HSE06-D3(BJ)//r2SCAN+rVV10 gives the reaction SbH* → Sb* + H* (decomposition of an adsorbed fragment; the group's H moves to a surface Si atom that is two bonds from its site) bridging the two atoms of one dimer (Si and Si) on otherwise clean Si(001)-2×1 (2.36 nm² cell) (remark: r2SCAN+rVV10 missed its lab check on barriers) an activation energy of 0.54 eV and an E$_a$,rev of 0.89 eV.

PBEsol on rescaled r2SCAN geometries gives $\mathrm{P_{i}}$ in cubic Ir in Fm$\bar{3}$m (in equilibrium with PH$_3$ and H$_2$ at 1 bar each, compound phases excluded) (remark: not checked against measurements; the small cell strains the interstitial, raising its energy) a log₁₀ solubility of P (P/host atomic ratio) at 100 °C of -45.4, a log₁₀ solubility of P (P/host atomic ratio) at 400 °C of -25.1 and a log₁₀ solubility of P (P/host atomic ratio) at 800 °C of -15.5.

ωB97M-V/C-PCM//B3LYP-D4 gives the Si–N bond-breaking reaction between OH⁻ and a cluster mimicking silicon nitride (Si(NH$_2$)$_2$F-NH$_2$) under aqueous conditions (3 added explicit waters, c(etchant) = 1 mol/L, along the associative path) (remark: this method missed its lab check; in ωB97M-V/SMD it lies below a neighboring minimum, so is no barrier from that side) a Gibbs free energy of TS3 (H transfer) relative to the separated reactants at 25 °C of 1.0 kJ mol⁻¹ and a ΔG(isolated reactants → Si–N cleavage TS4) at 25 °C of -1.9 kJ mol⁻¹.

DFT-r2SCAN predicts that diffusion of lanthanum-site zinc via lanthanum vacancies in hexagonal La$_2$O$_3$ in P$\bar{3}$m1 (path: the lowest for long-range travel within one plane, charge -4) (remark: the pair may not be bound; not checked against measurements) has an activation energy for migration of 1.39 eV.